Calculated properties

Crystal & System & Theory & Remark & Mean linear lattice strain if the cell were freed [%] & Lattice strain along c if the cell were freed [%] & Lattice strain perpendicular to c if the cell were freed [%] & Linear lattice strain per dopant density [Å³] & Calculated change in the band gap from the dopants' lattice strain alone [eV] \\
\hline
ZnO:H (P6₃mc) with [H] = 5.9×10²⁰ cm⁻³ (1.39% of O sites) & neutral dopants arranged periodically, cell fixed to the undoped r2SCAN cell & r²SCAN & not checked against measurements & 0.056 & 0.156 & 0.006 & 0.95 & -0.004 \\